DFT results

Q: What does rev-vdW-DF2//r2SCAN+rVV10 give for the reaction Hhfac → hfac* + H* (by O-H scission, opening one of the surface's Si-O bonds; Hhfac = hexafluoroacetylacetone (enol)) on methyl-terminated amorphous SiO2 with residual OH (2.8 Si-CH3 and 1.4 OH per nm²), a model of SiOCH (1.45 nm² periodic slab model) (remark: not checked against measurements; one patch of a glass that a learned potential made; the slab may have a lower form)?
A: The reaction energy from the separated reactants to the adsorbed products is 0.36 eV.

Q: What does r2SCAN+rVV10//rev-vdW-DF2 give for the reaction Mo(CH2CHCH2)* + O* → Mo* + CH2CH(CH2)O* on Mo(110) (remark: this method puts whole depositions too far uphill)?
A: The reaction energy E_rxn, non-interacting separate adsorbates is 1.86 eV.

Task: estimate the r2SCAN+rVV10//rev-vdW-DF2 result for (CH3)2NNH2* dissociation into N(CH3)2* and NH2* on Ru(0001) (remark: not checked against measurements).
Answer: reaction energy E_rxn, non-interacting separate adsorbates -1.55 eV

Q: What does optB88-vdW//rev-vdW-DF2 give for the N2H4 + O → NH2NH + OH reaction with all species adsorbed on W(110) (remark: not checked against measurements)?
A: The reaction energy E_rxn, non-interacting separate adsorbates is -0.03 eV.

Q: What does rev-vdW-DF2 give for *CH2NC(CH3)NC → *CHNC(CH3)NC + *H over Ir(111) (remark: not checked against measurements)?
A: The reaction energy E_rxn, non-interacting separate adsorbates is -0.16 eV.

Task: estimate the optB88-vdW//rev-vdW-DF2 result for Rh(PF3)2* dissociation into Rh(PF3)* and PF3* on Rh(111) (remark: this method puts whole depositions too far uphill).
Answer: reaction energy E_rxn, non-interacting separate adsorbates -0.03 eV

Task: estimate the HSE06-D3(BJ)//r2SCAN+rVV10 result for the reaction H* + H* → H2(g) (recombinative desorption) at the two atoms of one dimer (Si-H and Si-H) on otherwise adsorbate-free Si(001) 2×1 surface with one Sn atom in the subsurface directly under the adsorption site (2.36 nm² simulation cell) (remark: not checked against measurements).
Answer: reaction energy to the separated products 2.01 eV, energy of reaction to the adsorbed products (desorption not included) 1.92 eV and desorption energy E_des (gaseous product) 0.09 eV